Simulation summary

When a near-interface O dangling bond back-bonded to two Al for amorphous Al₂O₃ on monolayer MoS₂ (1.2 Å into the amorphous Al2O3 from interface 1, Fermi level at the VBM of monolayer MoS2, against H2 molecules) is calculated with HSE06+D3(BJ) (remark: one site in one model; includes a wider rearrangement of the stack; not checked against measurements), the defect formation energy from the H-passivated site, charge state 0 is 3.27 eV.